[LAK on r²SCAN geometries] reduced-density amorphous InGaZnO4 (ρ = 5.53 g cm⁻³), Ga atom (bonded to 4 O; 3.64 Å from the defect) at an O vacancy holding two H (charge +2; as one H on metal and a hydroxyl; the missing O was bonded to 2 In and 2 Zn; nearest metals In at 1.9 Å, In at 2.1 Å, Zn at 2.4 Å, Zn at 3.1 Å and Ga at 3.6 Å) (remark: such values missed their lab check; a learned potential made the glass): ⁷¹Ga QCC (C_Q) = -24.1 MHz
[CCSD(T)//PBE0-D3(BJ)] gas-phase reaction SnH3(NEt2) → SnH4 + EtN=CHMe (remark: not checked against measurements): 298 K reaction enthalpy = 59.3 kJ/mol
[PBEsol on r²SCAN geometries] interstitial Sn in amorphous W2N, starting positions at the largest voids, after relaxation, mean over sites (remark: not checked against measurements; a learned potential made the glass; the glass settled further at some sites): formation energy with μ_Sn = E(bulk Sn) = 0.63 eV
[binary-encounter-Bethe (BEB) theory on Hartree-Fock orbitals with an ωB97M-V threshold] gaseous AsF4, name: arsenic tetrafluoride (remark: not checked against measurements): peak electron-impact total ionization cross section (TICS) = 6.23 Å², electron energy E_max at peak ionization cross section = 120 eV
[HSE06+rVV10 on r²SCAN+rVV10 geometries] single Zn adatom on free-standing monolayer h-BN with an H-terminated six-atom ring vacancy (6 rim atoms, one H each) (remark: not checked against measurements): energy barrier for passing through the monolayer from the landing site = 1.67 eV
[r²SCAN] silicon in Fd-3m, ordered alloy with Mg on 1 of 16 Si sites, charge-neutral Si15Mg cell with F-43m symmetry: lattice constant a_avg expressed for the parent unit cell = 5.502 angstrom, ΔV per Mg atom vs. the undoped host = 11.1 Å3
[r²SCAN+rVV10//rev-vdW-DF2] the reaction HCOOH* → COOH* + H* on Mo(110) precovered with 8.9 Cl per nm², 1.12 nm² cell (remark: the same calculation in rev-vdW-DF2 missed its lab check on clean surfaces' barriers; the layer rearranges into a higher form than its reference, and a lower one may exist): forward activation barrier from the adsorbed reactant = 1.03 eV, E_a,rev (from separately adsorbed products) = 1.20 eV, apparent activation energy relative to the gas-phase reactant = 0.74 eV
[r²SCAN] vacancy-compensated Ca-doped Pca2₁ HfO2, Ca on 3.12% of cation sites and vacancies on 1.56% of O sites, lattice-matched to the polar phase's (001) plane under +1% biaxial strain, own minimum-energy orientation, cation disorder from a single Hf31CaO63 SQS (remark: not checked against measurements): shortest pseudocubic lattice parameter = 5.014 angstrom, intermediate edge length of the pseudocubic cell = 5.084 angstrom, largest of the three pseudocubic cell lengths = 5.303 angstrom
[RPBE//rev-vdW-DF2] CH3N(C)CH adsorbed on Rh(111) (remark: the same calculation in rev-vdW-DF2 missed its lab check): formation energy w.r.t. CH4(g) + NH3(g) + H2(g) = 4.84 eV
[transition-state theory on HSE06-D3(BJ)//r²SCAN+rVV10] amorphous SiO2 with 4.1 OH per nm², reaction O-[C3H9Si]* + RuCp2 → O-Ru(C5H5)* + [C3H9Si]C5H5 (RuCp2 = bis(cyclopentadienyl)ruthenium) at a full inhibitor layer of (dimethylamino)trimethylsilane (bound by SiMe3(NMe2) + H* → SiC3H9* + C2H7N; 2.8 per nm²), 1.45 nm² cell, gas at 10 Pa (remark: not checked against measurements; a higher saddle may lie on the way; one patch of a glass that a learned potential made; the slab has a lower form; with estimated vibrations): log10 of the net rate per site in s⁻¹ at 150 °C, ignoring competing reactions = -46.6, log10 of the net rate per site in s⁻¹ at 250 °C, ignoring competing reactions = -37.8, log10 of the net rate per site in s⁻¹ at 350 °C, ignoring competing reactions = -31.9
[TASK on r²SCAN geometries] β polymorph of Ga2O3 (C2/m) with 9.5×10²⁰ molybdenum atoms per cm³ in place of 2.5% of its gallium atoms, neutral dopant in a periodic supercell, site coordinated by 6 O, undoped r2SCAN lattice parameters, without SOC (remark: not checked against measurements): mean energy of the minority-spin Mo d level in the conduction band (above the valence band edge) = 6.43 eV, bottom of the minority-spin Mo d level in the conduction band (above the valence band edge) = 6.17 eV, top of the minority-spin Mo d level in the conduction band (above the valence band edge) = 6.75 eV, minority-spin Mo d-level occupancy in the CB = 0.0 %, share on Mo of the minority-spin Mo d level in the conduction band = 71 %
[HSE06 on r²SCAN geometries] a-In-Zn-O (cation ratio In:Zn = 2:1), O vacancy (charge +1; the missing O was bonded to 1 In and 2 Zn; nearest metals Zn at 1.8 Å, In at 2.1 Å, Zn at 2.5 Å, In at 3.5 Å and In at 3.5 Å) (remark: not checked against measurements; a learned potential made the glass; this form is never the stable one in HSE06): root-mean-square width of the entire electron spin resonance spectrum arising from indium, gallium and hydrogen hyperfine interactions = 262.7 mT, standard deviation of the full EPR spectrum due to In, Ga and H hyperfine splittings excluding the largest-contributing nucleus = 5.6 mT, spin-density participation ratio normalised to a cell of about 170 atoms = 0.041
[PBE0-D3(BJ)//ωB97X-D3(BJ)] the gas-phase dissociative electron attachment e⁻ + AlMe2(CH2SiMe3) → AlMe(CH2SiMe3)⁻ + CH3 (remark: not checked against measurements): 0 K thermochemical threshold energy = 2.48 eV
[B2GP-PLYP-D3(BJ)//ωB97X-D3(BJ)] gas-phase dissociative ionization e⁻ + SiCl(OMe)2 → Si(OMe)2 + Cl⁺ + 2 e⁻ (remark: not checked against measurements): 0 K thermochemical threshold energy = 15.61 eV
[r²SCAN+rVV10] uncovered (111) face of copper, gain peak (mostly the N-H stretch of NH bonded to C and two Cu) in the infrared difference spectrum (after less before, reacting groups only, field normal to the surface, 20 cm-1 line width) of the step aniline → NHPh* + H* (aniline dissociates at a bond to H), lateral cell size 0.9 nm² (remark: not checked against measurements; the product may have lower forms): increase in infrared intensity per cell (equivalent single line of the same height) = 3.2 km/mol
[ωB97M-V/SMD//B3LYP-D4 with no outer waters] Cl⁻ binding to [Cr(H2O)6]³⁺ in water to give [CrCl(H2O)5]²⁺ and H2O (remark: this method missed its lab check; the method's mean absolute error on like measurements is 8.1 log units): log K for binding at 25 °C = 11.4, Δ_rG° at 25 °C = -65.0 kJ/mol